r2SCAN predicts that lead(IV) oxide (space group Pnma) (ε_biax = -0.75% in the (010) plane) has a largest Pb–ligand distance in the first coordination shell of 2.319 Å and a lattice strain perpendicular to the (010) planes of 0.595 %. r2SCAN gives orthorhombic CsPbBr3 (space group Pnma) (-1.5% biaxial strain in the (010) plane) a largest Pb–ligand distance in the first coordination shell of 3.221 Å and a lattice strain perpendicular to the (010) planes of 1.316 %. HSE06 predicts that Mg2Pb3S3Se2 (space group Imm2) (ε_biax = +1% in the (001) plane) has a largest Pb–ligand distance in the first coordination shell of 3.169 Å and a lattice strain perpendicular to the (001) planes of -0.680 %. HSE06 gives Pb5STe2Se2 (space group Imm2) a largest Pb–ligand distance in the first coordination shell of 3.243 Å. r2SCAN predicts that PbSnSeTe (space group Pmm2) (ε_biax = +1.2% in the (001) plane) has a largest Pb–ligand distance in the first coordination shell of 3.279 Å and a lattice strain perpendicular to the (001) planes of -0.772 %.